## ordered W0.5Mo0.5Se2, 2D form, isotropic in-plane strain of +2%
PBE0@PBE results
conduction band minimum below the vacuum level: 3.45 eV

## RuCoPtSi6 [Imm2, #44], +0.5% (100) biaxial strain
WC results
DOS near EF (about ±0.2 eV): 0.380 states/eV per atom

## LaFeO3 [R-3c, #167], at p = 12 GPa
SCAN results
DOS near EF (about ±0.2 eV): 0.365 states/eV per atom
spin polarisation of the electronic states near the Fermi level: -48.29 %
largest local spin magnetic moment μ_spin: 3.167 μ_B
measured: LaFeO3 (Pnma) at ambient pressure: ordered moment = 4.6 μB (for Fe)

## tetragonal Ruddlesden-Popper Sr3Hf2O7 [I4/mmm, #139]
PBE0 results
calculated smallest direct gap: 6.229 eV